| Formula | Space group | Case | Functional | Result |
|---|---|---|---|---|
| PtPd4Sr | No. 65 | - | r2SCAN | Pd–Pt nearest-neighbor distance 2.68 Å; Sr–Pd nearest-neighbor distance 3.12 Å |
| IrNb2Te6 | No. 12 | - | r²SCAN+rVV10 | electronic density of states at the Fermi level N(EF) 0.48 per eV per atom |
| Ru2Rh | C2/m | 99Ru Mössbauer spectrum | r2SCAN | mean isomer shift δ with respect to metallic ruthenium -0.01 mm/s |
| HfP2S7 | No. 70 | - | r²SCAN+rVV10 | E(VB) − E(VB−1) 0.01 eV |
| RbUZrTe5 | Pmma | - | r²SCAN+rVV10 | bandgap calculated with spin–orbit coupling (SOC) 0.00 eV |
| ScAgSeS | No. 8 | - | r2SCAN | E_f -1.3 eV per atom |
| PuCaF6 | No. 225 | - | r2SCAN | net magnetic moment μ 0.5 μB per atom |
| Ga3CuTa2 | No. 194 | - | r2SCAN | bare conduction-electron plasma energy Ep 2.63 eV; minimum unscreened plasma energy over polarizations 2.31 eV; lowest bulk plasmon energy 18.14 eV; solar absorptance αs (opaque) 46 %; visible light transmittance of a 10 nm film 19 %; hyperbolic bandwidth 0.00 eV |
| InAu2Ba4 | No. 65 | - | r2SCAN | absorption cross section per unit volume of a small sphere in water from 400 to 700 nm 35 μm²/μm³; absorption cross section per unit volume of a small sphere in water from 700 to 1350 nm 8.8 μm²/μm³ |
| Li5NIBr | Imm2 | - | r2SCAN | calculated lowest direct bandgap 3.01 eV; bandgap calculated with spin–orbit coupling (SOC) 2.81 eV |
| Ir5Rh6Ni | No. 65 | - | r2SCAN | E_f 0.0 eV per atom |
| Ga2Sr3N4 | No. 52 | - | HSE06 | calculated lowest direct bandgap 2.76 eV; bandgap calculated with spin–orbit coupling (SOC) 2.76 eV |
| Ca2BrClF2 | No. 99 | - | r²SCAN+rVV10 shifted to the HSE06 gap | long-wavelength refractive index 1.74; optical dielectric constant 3.04; real refractive index (589 nm) 1.77; long-wavelength birefringence 0.039; refractive-index anisotropy at 589 nm 0.041; Vd 49 |
| CuMo3Ti4 | No. 47 | - | r2SCAN | mean Ti Bader volume 10.6 Å3; mean Mo Bader volume 20.9 Å3; mean Cu Bader volume 17.8 Å3 |
| indium monobismuthide | No. 71 | - | r²SCAN+rVV10 | imaginary dielectric function ε2 (interband only) at 0.5 eV 22; imaginary dielectric function ε2 (interband only) at 0.75 eV 28; imaginary dielectric function ε2 (interband only) at 1 eV 34; imaginary dielectric function ε2 (interband only) at 1.25 eV 39; imaginary dielectric function ε2 (interband only) at 1.5 eV 48; imaginary dielectric function ε2 (interband only) at 2 eV 35 |
| Pd8Si2Te | C2/m | - | r2SCAN | elastic constant C11 175 GPa; elastic constant C12 131 GPa; elastic constant C13 115 GPa; elastic constant C22 208 GPa; elastic constant C23 146 GPa; elastic constant C33 214 GPa |